Computed values

HSE06 run on Ga2La3Ni4 (C2/m), (010)-oriented surface, 6.3 Å thick film (remark: doubtful: it includes the strain energy of another functional's geometry) finished: surface energy = 1.21 J/m²
r2SCAN+SOC run on Ta5Mo4 (I4/mmm), (110) surface, 13.6 Å film (remark: doubtful: it includes the strain energy of another functional's geometry) finished: surface energy = 2.80 J/m²
r2SCAN+rVV10 run on TiNi3Al4 (I4/mmm), (100) surface, 9.7 Å film (remark: doubtful: it includes the strain energy of another functional's geometry) finished: surface energy = 2.07 J/m²
mBEEF run on Li4SrAs2 (R-3m), (11-20) surface, 10.9 Å film (remark: doubtful: it includes the strain energy of another functional's geometry) finished: surface energy = 0.81 J/m²
PBEsol run on Al2NP (Pmc21), (110)-oriented surface, 9.0 Å thick film finished: surface energy = 0.95 J/m²
HSE06 run on W (Pm-3n), (110) surface, 8.0 Å film (remark: doubtful: it includes the strain energy of another functional's geometry) finished: surface energy = 4.08 J/m² [measured: W (Im-3m): mean surface energy 2.9 J/m²]
AM05 run on MoP2V (P-3m1), (10-10)-oriented surface, 8.1 Å thick film (remark: doubtful: it includes the strain energy of another functional's geometry) finished: surface energy = 2.00 J/m²
vdW-DF3-opt2 run on GaNaSi (P63/mmc), (11-20)-oriented surface, 8.2 Å thick film (remark: doubtful: it includes the strain energy of another functional's geometry) finished: surface energy = 0.89 J/m²
rev-vdW-DF2 run on AlAuTi (P-6m2), (11-20)-oriented surface, 10.9 Å thick film (remark: doubtful: it includes the strain energy of another functional's geometry) finished: surface energy = 1.87 J/m²
r2SCAN+rVV10+SOC run on HfZr3Au2 (P4mm), (110) surface, 9.2 Å film (remark: doubtful: it includes the strain energy of another functional's geometry) finished: surface energy = 2.12 J/m²
PET-OMat-S (machine-learned potential) run on Rh4Sc3Zn (R-3m), (10-10)-oriented surface, 6.4 Å thick film finished: surface energy = 1.75 J/m²
HSE06 run on IrLa4Ru (Cmmm), (100)-oriented surface, 14.1 Å thick film (remark: doubtful: it includes the strain energy of another functional's geometry) finished: surface energy = 0.69 J/m²
r²SCAN run on Tc2P3 (C2/m), (100) surface, 10.2 Å film finished: surface energy = 1.28 J/m²
HSE06 run on AlBa2Zn2 (C2/m), (010)-oriented surface, 9.9 Å thick film (remark: doubtful: it includes the strain energy of another functional's geometry) finished: surface energy = 0.51 J/m²
SevenNet-l3i5 (machine-learned potential) run on CoNi4Pd2 (R3m), (11-20)-oriented surface, 3.9 Å thick film finished: surface energy = 1.91 J/m²
PBEsol run on Ni4Ru (Immm), (001)-oriented surface, 6.2 Å thick film finished: surface energy = 2.55 J/m²